With optB88-vdW//r2SCAN+rVV10, we obtain for the reaction TiI4 → TiI3* + I* on bare Cu(111) (0.88 nm² cell) (remark: r2SCAN+rVV10 missed its lab check on barriers) an activation energy from the adsorbed state of 0.16 eV and an energy of the transition state with respect to the separated reactants of -2.04 eV. Calculations on the reaction Ru(chd)(CO)2* + H2 → RuH(CO)2(chd·H)* (and then RuC8H10O2 leaves to the gas) on β-Si3N4(0001) with 6.0 OH and 6.0 NH per nm², carrying the product of Ru(chd)(CO)3 → Ru(chd)(CO)2* + CO (in-plane cell area 1.50 nm²) with r2SCAN+rVV10 (remark: not checked against measurements; a higher saddle may lie on the way; a lower path may exist; an unconfirmed saddle; the adsorbed and transition states count from slightly different forms of the surface; the reference surface relaxed to a lower form; the saddle may be that of another motion; the slab has a lower form) yield an activation energy from the adsorbed state of 0.90 eV and a max ΔE‡ from a minimum on the path of 1.06 eV. Calculations on the reaction C4H12NSi* → CH3* + C3H9NSi* at a full inhibitor layer of bis(dimethylamino)dimethylsilane (bound by SiMe2(NMe2)2 → SiC4H12N* + C2H6N*; 1.3 per nm²) on bare cubic TaN(100), distorted (in-plane cell area 1.54 nm²) with optB88-vdW//r2SCAN+rVV10 (remark: r2SCAN+rVV10 missed its lab check on layers' densities and losses; a structure isn't fully relaxed; its electronic state is in doubt; the ideal slab's distortion is peculiar to this cell) yield an activation barrier of 1.55 eV. With r2SCAN+rVV10, we obtain for the reaction [C4H11O3Si]H* + MoCl5 → [C4H11O3Si]MoCl4* + HCl at a full inhibitor layer of butyltrihydroxysilane (bound by Si(nBu)(OH)3 → SiC4H11O3* + ½ H2; 5.2 per nm²) on pristine Mo(110) (in-plane cell area 1.54 nm²) (remark: not checked against measurements; an unconfirmed saddle; the adsorbed precursor is ionized, so this holds only at about one per cell; the reference layer relaxed to a lower form) an activation energy from the adsorbed state of 1.47 eV.